DFT results

wurtzite GaN (P63mc), In-Mn pair (InGa–MnGa), charge 0, spin 2, about Cs symmetry, nucleus: Ga with 4 N at 1.92 to 1.96 Å, 3.22 Å from the atom with the most spin, mean of 2 alike / hybrid DFT (HSE06) / ⁶⁹Ga quadrupole coupling constant 3.26 MHz / asymmetry parameter η 0.67 / ∫(ρ↑ − ρ↓) dV over the atom's Voronoi cell 0.012 electrons / Ns↑ − Ns↓ in the atom's PAW sphere 0.003 electrons / PAW-sphere p spin population of the atom 0.005 electrons / integrated d spin density inside the atomic PAW sphere 0.003 electrons